We ran GGA-PBEsol on InBSb2 in R3m (remark: doubtful) and found that its mean Fermi velocity is 4.639 10⁵ m/s.

When TiNbN2 (titanium niobium nitride) in P4/mmm, #123 is calculated with GGA-PBE (remark: doubtful), the mean Fermi velocity is 7.785 10⁵ m/s.

When HfZrN2 in P-6m2 is calculated with r²SCAN (remark: doubtful), the mean Fermi velocity is 5.910 10⁵ m/s.

When intermetallic InBi in Pmmn, #59 is calculated with GGA-PBEsol (remark: doubtful), the mean Fermi velocity is 9.873 10⁵ m/s.